Simulation summary

Task: estimate the DFT-HSE06 result for an O vacancy near the interface of orthorhombic Hf0.5Zr0.5O2(100) on amorphous Al2O3 (2.1 Å into the orthorhombic Hf0.5Zr0.5O2 from interface 1, at a site bonded to 2 Hf + 1 Zr) (remark: one site in one model; this method missed its lab check).
Answer: isotropic 91Zr hyperfine parameter at the most spin-polarized atom in charge state +1 -80.5 MHz

Q: What does DFT-HSE06 give for V_O–H complex near the a-ZrO2/a-Al2O3 interface (5.4 Å into the amorphous ZrO2 from interface 1) (remark: one site in one model; the passivant doesn't stay bonded at the defect; this method missed its lab check)?
A: The isotropic 91Zr hyperfine parameter at the most spin-polarized atom in charge state +2 is -87.2 MHz.